{"compound": "Mo3SeS2Te3", "system": "two-dimensional (2D) nanosheet", "method": "rSCAN", "remark": "doubtful: the cell and its end members may not have kept one structure", "alloy formation energy referenced to the corresponding MoSeTe and MoSTe sheets [meV/atom]": -3.391}